First-principles data

r2SCAN+U gives ZnNiGeO4 (P4_122) an energy of a vacancy of O in a face of 3.57 eV.
r2SCAN+U with 0 eV on V predicts that Ca2VO3 (P-3m1) (element: O, u: V 0) has an energy of a vacancy of O in a face of 6.02 eV.